Calculated properties

We ran r2SCAN meta-GGA on monoclinic Hf3CN2 in P21/m, no. 11 and found that its density of electronic states g(E) within roughly 0.4 eV on either side of the Fermi level is 0.242 states/eV per atom.

When a substitutional P impurity at the S site (P_S) (site 3 of 4) in trigonal Cu5ZnS4Te2 in P3m1, no. 156 (25% P-doped) is calculated with DFT-LDA, the density of electronic states g(E) within roughly 0.4 eV on either side of the Fermi level is 0.442 states/eV per atom.

We ran r2SCAN+rVV10 on a substitutional Sb impurity at the Nb site (Sb_Nb) in hexagonal NbWTe4 in P-6m2, no. 187 (1-in-4 replacement) and found that its density of electronic states g(E) within roughly 0.4 eV on either side of the Fermi level is 0.284 states/eV per atom.

When a neutral Zr vacancy (V_Zr) (site 2 of 2) in monoclinic Zr3Ta2C5 in C2/m, no. 12 (30-atom supercell) is calculated with r2SCAN meta-GGA, the density of electronic states g(E) within roughly 0.4 eV on either side of the Fermi level is 0.180 states/eV per atom.

We ran DFT-LDA on neutral Pb on the Ba site (Pb_Ba) in orthorhombic Ba2CaPbNb4O12 in Fmmm, no. 69 (40-atom supercell) and found that its density of electronic states g(E) within roughly 0.4 eV on either side of the Fermi level is 0.296 states/eV per atom.

We ran DFT (PBEsol) on monoclinic ordered AuZn0.5Cd0.5 in P2/m, no. 10 and found that its density of electronic states g(E) within roughly 0.4 eV on either side of the Fermi level is 0.293 states/eV per atom and its energy of mixing ΔE_mix (reference states: AuCd and AuZn, both in space group R-3m) is 28.14 meV/atom.

When a neutral Au vacancy (V_Au) in auricupride (Cu3Au) (32-atom supercell) is calculated with rev-vdW-DF2, the density of electronic states g(E) within roughly 0.4 eV on either side of the Fermi level is 0.294 states/eV per atom.

When Th2FeReB8 in Amm2 is calculated with DFT (PBEsol), the density of electronic states g(E) within roughly 0.4 eV on either side of the Fermi level is 0.383 states/eV per atom, the spin polarization near the Fermi level is 1.51 %, the maximum site-projected spin moment is 1.067 μB and the energy of mixing ΔE_mix (reference states: ThReB4 and ThFeB4, both in space group Cmmm) is 9.524 meV/atom.

We ran r2SCAN meta-GGA on InB3N2P2 in Cm and found that its density of electronic states g(E) within roughly 0.4 eV on either side of the Fermi level is 0.155 states/eV per atom.

We ran DFT (PBE) on a substitutional In impurity at the As site (In_As) in cubic Sr2CuAsO6 in Fm-3m, no. 225 (1-in-4 replacement) (remark: doubtful) and found that its density of electronic states g(E) within roughly 0.4 eV on either side of the Fermi level is 0.538 states/eV per atom.

We ran LAK on cubic Sr2ZrNbO6 in Fm-3m, no. 225 and found that its density of electronic states g(E) within roughly 0.4 eV on either side of the Fermi level is 0.217 states/eV per atom.

When neutral Y on the Al site (Y_Al) in monoclinic Y2AlSi2 in C2/m, no. 12 (35-atom supercell at +1.5% (001) epitaxial strain) is calculated with DFT (PBEsol), the density of electronic states g(E) within roughly 0.4 eV on either side of the Fermi level is 0.452 states/eV per atom.

When a substitutional P impurity at the N site (P_N) in Zr2AlN MAX phase (1-in-8 replacement) is calculated with DFT-LDA, the density of electronic states g(E) within roughly 0.4 eV on either side of the Fermi level is 0.380 states/eV per atom.

When a neutral Ta vacancy (Vac_Ta) in trigonal TaNbVN3 in P3m1, no. 156 (24-atom supercell) is calculated with optB88-vdW, the density of electronic states g(E) within roughly 0.4 eV on either side of the Fermi level is 0.302 states/eV per atom, the M_tot per cell is 0.001 μB and the maximum site-projected spin moment is 0.000 μB.

We ran DFT (PBE) on a substitutional Hf impurity at the Ti site (Hf_Ti) in hexagonal Ti2Nb3N5 in P-6m2, no. 187 (25% Hf-doped) and found that its density of electronic states g(E) within roughly 0.4 eV on either side of the Fermi level is 0.421 states/eV per atom.

When tetragonal MnCoNi6 in P4/mmm, no. 123 is calculated with DFT (PBEsol), the density of electronic states g(E) within roughly 0.4 eV on either side of the Fermi level is 1.153 states/eV per atom, the spin polarization near the Fermi level is -47.54 % and the maximum site-projected spin moment is 3.159 μB.

We ran DFT-LDA on a two-dimensional (2D) nanosheet of LaTe3 and found that its density of electronic states g(E) within roughly 0.4 eV on either side of the Fermi level is 0.721 states/eV per atom.

We ran DFT (PBE) on orthorhombic ordered Sn0.25Si0.25Ge0.5 in Fmm2, no. 42 and found that its density of electronic states g(E) within roughly 0.4 eV on either side of the Fermi level is 0.370 states/eV per atom and its energy of mixing ΔE_mix (reference states: SnGe and SiGe, both in space group Fmmm) is 20.43 meV/atom.

We ran DFT (PBEsol) on Al6N5P in P3m1 and found that its density of electronic states g(E) within roughly 0.4 eV on either side of the Fermi level is 0.080 states/eV per atom.

We ran r2SCAN meta-GGA on YIn3N4 in Pm-3m and found that its density of electronic states g(E) within roughly 0.4 eV on either side of the Fermi level is 0.015 states/eV per atom.

We ran r2SCAN meta-GGA on trigonal ordered Sn0.25Ge0.75 in P3m1, no. 156 and found that its density of electronic states g(E) within roughly 0.4 eV on either side of the Fermi level is 0.095 states/eV per atom.

We ran LAK on La2CCl in R-3m and found that its density of electronic states g(E) within roughly 0.4 eV on either side of the Fermi level is 0.343 states/eV per atom.

We ran r2SCAN meta-GGA on a neutral N vacancy (V_N) (site 1 of 3) in hexagonal HfZr3Nb2N6 in P-6m2, no. 187 (48-atom supercell) and found that its density of electronic states g(E) within roughly 0.4 eV on either side of the Fermi level is 0.338 states/eV per atom.

When tetragonal Si2CGe in P-4m2, no. 115 is calculated with DFT-LDA, the density of electronic states g(E) within roughly 0.4 eV on either side of the Fermi level is 0.130 states/eV per atom.

We ran r2SCAN+rVV10 on rhombohedral MoAu in R-3m, no. 166 and found that its density of electronic states g(E) within roughly 0.4 eV on either side of the Fermi level is 1.328 states/eV per atom.

When a substitutional Cl impurity at the O site (Cl_O) (next to 1 Ir and 2 Ti) in orthorhombic TiIrO4 in Cmmm, no. 65 (1-in-16 replacement) is calculated with DFT (PBE), the density of electronic states g(E) within roughly 0.4 eV on either side of the Fermi level is 0.338 states/eV per atom.

We ran DFT (PBE) on GeSi4C4Sn in P3m1 and found that its density of electronic states g(E) within roughly 0.4 eV on either side of the Fermi level is 0.144 states/eV per atom.

When neutral Li on the In site (Li_In) (next to 4 Ag, 3 In and 7 Li) in rhombohedral Li2AgIn2 in R3m, no. 160 (35-atom supercell) is calculated with revTPSS, the density of electronic states g(E) within roughly 0.4 eV on either side of the Fermi level is 0.236 states/eV per atom.

When monoclinic PtPdNi2Si4 in Pm, no. 6 is calculated with SCAN, the density of electronic states g(E) within roughly 0.4 eV on either side of the Fermi level is 0.239 states/eV per atom.

We ran r2SCAN+rVV10 on Fe2Ni3Zn in Pmmm and found that its density of electronic states g(E) within roughly 0.4 eV on either side of the Fermi level is 0.611 states/eV per atom, its spin polarization near the Fermi level is -52.37 % and its maximum site-projected spin moment is 2.902 μB.

We ran rVV10 on a substitutional Cl impurity at the S site (Cl_S) (site 3 of 3) in monoclinic WReS3Te in P21/m, no. 11 (1-in-12 replacement) and found that its density of electronic states g(E) within roughly 0.4 eV on either side of the Fermi level is 0.407 states/eV per atom.

When a neutral Ge vacancy (V_Ge) (site 5 of 5) in trigonal SnGe5 in P3m1, no. 156 (24-atom supercell) is calculated with DFT-LDA, the density of electronic states g(E) within roughly 0.4 eV on either side of the Fermi level is 0.229 states/eV per atom.